Calculated properties

According to Boltzmann equation in r2SCAN, Cs28HgZn7P14 [R-3] (temperature: 300) has an average lattice thermal conductivity at 300 K (r2SCAN) of 0.30 W/m·K, a minimum principal component of κ_ph(300 K) from the BTE at the r²SCAN level of 0.30 W/m·K, a highest-to-lowest directional ratio of lattice thermal conductivity κ_l at 300 K obtained by solving the BTE with r2SCAN force constants of 1.02 and an average relative linewidth ⟨Γ/ω⟩ at 300 K from the r2SCAN phonon Boltzmann equation of 7.08 %. At the r2SCAN+rVV10 level, Hf3Ni3Bi3Sb [R3c] shows a formation energy from the elements of -0.36 eV/atom. At the rev-vdW-DF2 level, TaF3 [Immm] shows a mean atomic volume of 12.9 Å³/atom. According to isotropic Eliashberg theory in r2SCAN, Sc3BN [R-3m] (spin-orbit: if heavy) has a T_c from the isotropic Eliashberg equations using r2SCAN with any SOC correction applied of 0.3 K. At the DFT-r2SCAN level, PbLaBi3Nb2O11Te [P21] shows an energy above the lowest-energy combination of other phases of 35 meV/atom. According to r2SCAN, without spin-orbit coupling, over all directions, PON [P212121] has an average electron effective mass of 0.59 mₑ. According to r2SCAN+rVV10, Cs3AlBi2 [P21/c] has a modulus of elasticity in shear of 4 GPa and a Young's modulus of 10 GPa. According to Meep, on r2SCAN, Pb3Th5O4 [P4/mmm] has an extinction ratio of the wire grid at 365 nm of 25.8 dB and a WGP transmittance at 365 nm of 65 %.